Simulation summary

Within DFT-PBEsol, polar orthorhombic ZrO2 (space group Pca2_1) with 6.25% of the cations replaced by Gd and 6.25% by Nb (stress-free, one Zr28Gd2Nb2O64 SQS, homogeneous ferroelectric reversal, oxygen shifting across the cation planes via the Pbcm phase) (remark: the same calculation in r2SCAN+rVV10 missed its lab check; real films switch at far lower fields) is found to have a forward-switching intrinsic E_c, from the steepest gradient of the energy–polarization path of 14.2 MV/cm and a backward intrinsic coercive field (maximum-slope estimate from the switching path) of 14.2 MV/cm.
Within DFT-r2SCAN, Hf0.5Zr0.5O2 with molybdenum on 12.5% of its cation sites and charge-compensating vacancies on 6.25% of its cation sites, in the polar orthorhombic Pca2_1 phase (stress-free, one Zr14Hf12Mo4O64 SQS, homogeneous ferroelectric reversal, oxygen shifting across the cation planes via the Pbcm phase) (remark: the same calculation in r2SCAN+rVV10 missed its lab check; real films switch at far lower fields) is found to have a forward-switching intrinsic E_c, from the steepest gradient of the energy–polarization path of 26.5 MV/cm and a backward intrinsic coercive field (maximum-slope estimate from the switching path) of 26.3 MV/cm.
Within DFT-PBEsol, orthorhombic Pca2_1 ZrO2 doped with Sn on 6.25% of the cation sites, with uncompensated vacancies on 1.56% of the O sites (fully relaxed at zero stress, one Zr30Sn2O63 special quasirandom structure, uniform switching path that exchanges the polar and spacer layers) (remark: the same calculation in r2SCAN+rVV10 missed its lab check; real films switch at far lower fields) is found to have a forward-switching intrinsic E_c, from the steepest gradient of the energy–polarization path of 8.9 MV/cm and a backward intrinsic coercive field (maximum-slope estimate from the switching path) of 6.5 MV/cm.
Within DFT-PBEsol, gadolinium-doped ZrO2 in the polar Pca2_1 phase, Gd on 6.25% of cation sites with compensating V_O on 1.56% of O sites (ε = -3% (biaxial), (001) film, Zr30Gd2O63 SQS supercell, uniform P reversal along the tetragonal-mediated path) (remark: the same calculation in r2SCAN+rVV10 missed its lab check; real films switch at far lower fields) is found to have a forward-switching intrinsic E_c, from the steepest gradient of the energy–polarization path of 9.5 MV/cm and a backward intrinsic coercive field (maximum-slope estimate from the switching path) of 6.7 MV/cm.
Within DFT (LDA), Ca/Ge co-substituted wurtzite GaN with cation-site fractions of 16.7% Ca and 16.7% Ge (zero stress, one Ga32Ca8Ge8N48 SQS supercell, coherent switching path through the planar layered-hexagonal structure) (remark: the same calculation in r2SCAN+rVV10 missed its lab check; real films switch at far lower fields) is found to have a forward-switching intrinsic E_c, from the steepest gradient of the energy–polarization path of 36.9 MV/cm and a backward intrinsic coercive field (maximum-slope estimate from the switching path) of 37.8 MV/cm.
wurtzite-structure Ga0.75Sc0.25N with 4.17% of its cation sites occupied by Y (zero stress, one Ga34Sc12Y2N48 SQS supercell, coherent switching path through the planar layered-hexagonal structure) was studied in r2SCAN+rVV10 (remark: this method missed its lab check; real films switch at far lower fields), where its forward-switching intrinsic E_c, from the steepest gradient of the energy–polarization path equals 23.5 MV/cm and its backward intrinsic coercive field (maximum-slope estimate from the switching path) equals 23.4 MV/cm.
wurtzite AlN with B on 4.17% of the cation sites ((0001) film at -1% biaxial strain, one quasi-random Al46B2N48 cell, uniform polarization reversal through the layered hexagonal structure) was studied in DFT (LDA) (remark: the same calculation in r2SCAN+rVV10 missed its lab check; real films switch at far lower fields), where its forward-switching intrinsic E_c, from the steepest gradient of the energy–polarization path equals 40.9 MV/cm and its backward intrinsic coercive field (maximum-slope estimate from the switching path) equals 41.0 MV/cm.
Within DFT (LDA), strontium-doped ZrO2 in the polar Pca2_1 phase, Sr on 3.12% of cation sites with compensating V_O on 1.56% of O sites (Zr31SrO63 SQS (one configuration), (111) film strained biaxially by +1%, collective polarization reversal with role reversal of polar and spacer layers) (remark: the same calculation in r2SCAN+rVV10 missed its lab check; real films switch at far lower fields) is found to have a forward-switching intrinsic E_c, from the steepest gradient of the energy–polarization path of 8.2 MV/cm and a backward intrinsic coercive field (maximum-slope estimate from the switching path) of 6.9 MV/cm.
Within DFT-r2SCAN, the polar Pca2₁ phase of ZrO2 with 6.25 cat.% Si (stress-free, one Zr30Si2O64 SQS, homogeneous ferroelectric reversal, oxygen shifting across the cation planes via the Pbcm phase) (remark: the same calculation in r2SCAN+rVV10 missed its lab check; real films switch at far lower fields) is found to have a forward-switching intrinsic E_c, from the steepest gradient of the energy–polarization path of 19.4 MV/cm and a backward intrinsic coercive field (maximum-slope estimate from the switching path) of 19.4 MV/cm.
the polar Pca2₁ phase of HfO2 with 6.25 cat.% Si (zero stress, one Hf30Si2O64 SQS supercell, coherent switching path through the t-phase) was studied in DFT (LDA) (remark: the same calculation in r2SCAN+rVV10 missed its lab check; the tetragonal structure is distorted; real films switch at far lower fields), where its forward-switching intrinsic E_c, from the steepest gradient of the energy–polarization path equals 11.9 MV/cm and its backward intrinsic coercive field (maximum-slope estimate from the switching path) equals 19.4 MV/cm.
w-Al0.67Sc0.33N with Mg at 6.25% of the metal sites and charge-balancing vacancies at 2.08% of the N sites (zero stress, one Al29Sc16Mg3N47 SQS supercell, coherent switching path through the planar layered-hexagonal structure) was studied in r2SCAN+rVV10 (remark: this method missed its lab check; real films switch at far lower fields), where its forward-switching intrinsic E_c, from the steepest gradient of the energy–polarization path equals 11.0 MV/cm and its backward intrinsic coercive field (maximum-slope estimate from the switching path) equals 10.1 MV/cm.
wurtzite AlN with Gd on 16.7% of the cation sites ((0001) film at -1% biaxial strain, one quasi-random Al40Gd8N48 cell, uniform polarization reversal through the layered hexagonal structure) was studied in DFT (LDA) (remark: the same calculation in r2SCAN+rVV10 missed its lab check; real films switch at far lower fields), where its forward-switching intrinsic E_c, from the steepest gradient of the energy–polarization path equals 38.7 MV/cm and its backward intrinsic coercive field (maximum-slope estimate from the switching path) equals 37.8 MV/cm.
wurtzite GaN with Mg on 2.08% of the cation sites and O on 2.08% of the anion sites (stress-free, one quasi-random Ga47MgN47O cell, uniform polarization reversal through the layered hexagonal structure) was studied in DFT (LDA) (remark: the same calculation in r2SCAN+rVV10 missed its lab check; real films switch at far lower fields), where its forward-switching intrinsic E_c, from the steepest gradient of the energy–polarization path equals 40.6 MV/cm and its backward intrinsic coercive field (maximum-slope estimate from the switching path) equals 40.5 MV/cm.
hexagonal wurtzite Al0.67Sc0.33N with a cation-site Mg fraction of 2.08% and an anion-site O fraction of 2.08% (zero stress, one Al31Sc16MgN47O SQS supercell, coherent switching path through the planar layered-hexagonal structure) was studied in DFT (LDA) (remark: the same calculation in r2SCAN+rVV10 missed its lab check; real films switch at far lower fields), where its forward-switching intrinsic E_c, from the steepest gradient of the energy–polarization path equals 7.7 MV/cm and its backward intrinsic coercive field (maximum-slope estimate from the switching path) equals 7.5 MV/cm.
Within r2SCAN+rVV10, gadolinium-doped Hf0.5Zr0.5O2 in the polar Pca2_1 phase, Gd on 6.25% of cation sites with compensating V_O on 1.56% of O sites ((001) film, 0% biaxial strain, Hf15Zr15Gd2O63 SQS cell, homogeneous polarization switching via Pbcm with O crossing the cation planes) (remark: this method missed its lab check; real films switch at far lower fields) is found to have a forward-switching intrinsic E_c, from the steepest gradient of the energy–polarization path of 17.0 MV/cm and a backward intrinsic coercive field (maximum-slope estimate from the switching path) of 16.1 MV/cm.
magnesium-doped ZrO2 in the polar Pca2_1 phase, Mg on 3.12% of cation sites with compensating V_O on 1.56% of O sites (Zr31MgO63 SQS (one configuration), (111) film strained biaxially by -1%, collective polarization reversal with role reversal of polar and spacer layers) was studied in DFT-PBEsol (remark: the same calculation in r2SCAN+rVV10 missed its lab check; real films switch at far lower fields), where its forward-switching intrinsic E_c, from the steepest gradient of the energy–polarization path equals 8.5 MV/cm and its backward intrinsic coercive field (maximum-slope estimate from the switching path) equals 5.9 MV/cm.
Within DFT (LDA), polar orthorhombic (Pca21) Hf0.5Zr0.5O2 with Ca on 6.25% of the cation sites and Nb on 12.5% of the cation sites (stress-free, one quasi-random Hf13Zr13Nb4Ca2O64 cell, uniform polarization reversal with oxygen crossing the cation planes, through Pbcm) (remark: the same calculation in r2SCAN+rVV10 missed its lab check; real films switch at far lower fields) is found to have a forward-switching intrinsic E_c, from the steepest gradient of the energy–polarization path of 17.5 MV/cm and a backward intrinsic coercive field (maximum-slope estimate from the switching path) of 20.7 MV/cm.
gallium-doped Hf0.5Zr0.5O2 in the polar Pca2_1 phase, Ga on 6.25% of cation sites with compensating V_O on 1.56% of O sites (ε = +1% (biaxial), (111) film, Hf15Zr15Ga2O63 SQS supercell, uniform P reversal along the tetragonal-mediated path) was studied in DFT (LDA) (remark: the same calculation in r2SCAN+rVV10 missed its lab check; the tetragonal structure is distorted; real films switch at far lower fields), where its forward-switching intrinsic E_c, from the steepest gradient of the energy–polarization path equals 8.0 MV/cm and its backward intrinsic coercive field (maximum-slope estimate from the switching path) equals 5.6 MV/cm.
Within r2SCAN+rVV10, polar orthorhombic (Pca21) HfO2 with N on 3.12% of the anion sites and compensating vacancies on 1.56% of the O sites (polarization flipped uniformly in a stress-free Hf32O61N2 cell, polar layers and nonpolar spacers trading roles) (remark: this method missed its lab check; another path to the same state is lower; real films switch at far lower fields) is found to have a forward-switching intrinsic E_c, from the steepest gradient of the energy–polarization path of 18.7 MV/cm and a backward intrinsic coercive field (maximum-slope estimate from the switching path) of 14.5 MV/cm.
wurtzite-structure Al0.67Sc0.33N with 16.7% of its cation sites occupied by Y (zero stress, one Al24Sc16Y8N48 SQS supercell, coherent switching path through the planar layered-hexagonal structure) was studied in DFT-r2SCAN (remark: the same calculation in r2SCAN+rVV10 missed its lab check; real films switch at far lower fields), where its forward-switching intrinsic E_c, from the steepest gradient of the energy–polarization path equals 12.2 MV/cm and its backward intrinsic coercive field (maximum-slope estimate from the switching path) equals 12.8 MV/cm.
wurtzite GaN with Mg on 8.33% of the cation sites and O on 8.33% of the anion sites (stress-free, one quasi-random Ga44Mg4N44O4 cell, uniform polarization reversal through the layered hexagonal structure) was studied in DFT-r2SCAN (remark: the same calculation in r2SCAN+rVV10 missed its lab check; real films switch at far lower fields), where its forward-switching intrinsic E_c, from the steepest gradient of the energy–polarization path equals 38.0 MV/cm and its backward intrinsic coercive field (maximum-slope estimate from the switching path) equals 37.8 MV/cm.
polar orthorhombic (Pca21) Hf0.5Zr0.5O2 with Ca on 3.12% of the cation sites and compensating vacancies on 1.56% of the O sites ((001) film at -2% biaxial strain, one quasi-random Zr16Hf15CaO63 cell, uniform polarization reversal with the polar and spacer layers swapping roles) was studied in DFT (LDA) (remark: the same calculation in r2SCAN+rVV10 missed its lab check; real films switch at far lower fields), where its forward-switching intrinsic E_c, from the steepest gradient of the energy–polarization path equals 9.1 MV/cm and its backward intrinsic coercive field (maximum-slope estimate from the switching path) equals 8.8 MV/cm.
polar orthorhombic (Pca2_1) Hf0.5Zr0.5O2, Gd on 6.25% of cation sites, Ti on 3.12% of cation sites, compensating O vacancies on 1.56% of O sites (fully relaxed at zero stress, one Zr15Hf14Gd2TiO63 special quasirandom structure, uniform switching path that exchanges the polar and spacer layers) was studied in DFT (LDA) (remark: the same calculation in r2SCAN+rVV10 missed its lab check; real films switch at far lower fields), where its forward-switching intrinsic E_c, from the steepest gradient of the energy–polarization path equals 7.5 MV/cm and its backward intrinsic coercive field (maximum-slope estimate from the switching path) equals 6.9 MV/cm.
polar orthorhombic (Pca21) ZrO2 ((111) film at +1% biaxial strain, uniform polarization reversal with the polar and spacer layers swapping roles) was studied in DFT-PBEsol (remark: the same calculation in r2SCAN+rVV10 missed its lab check; real films switch at far lower fields), where its forward-switching intrinsic E_c, from the steepest gradient of the energy–polarization path equals 10.2 MV/cm and its backward intrinsic coercive field (maximum-slope estimate from the switching path) equals 10.2 MV/cm.